DFT-r2SCAN gives diffusion of O_i along the (011) twin interface in NiSi (MnP type) (remark: not checked against measurements; some host atoms leave their sites in the lowest form) an energy of the defect at the boundary minus that of the same defect in bulk NiSi of -0.48 eV.